Calculated properties

MoCo₂Ti (I4/mmm), pressurized to 10 GPa
functional: LDA
density of states within about 0.2 eV of the Fermi level: 1.080 states/eV per atom
mean Fermi velocity: 3.475 10⁵ m/s

ZrRh₈ (I4/mmm)
functional: LDA
density of states within about 0.2 eV of the Fermi level: 1.407 states/eV per atom

WMo₅N₃ (P3m1), under biaxial strain of +3% in the (0001) plane
functional: GGA-PBEsol
density of states within about 0.2 eV of the Fermi level: 0.622 states/eV per atom
energy relative to the unstrained cell: 31.69 meV/atom
mean in-plane stress, positive in tension: 12.85 GPa

Zr₂PtRu₃Si₄ (P4̄m2)
functional: GGA-PBEsol
density of states within about 0.2 eV of the Fermi level: 0.636 states/eV per atom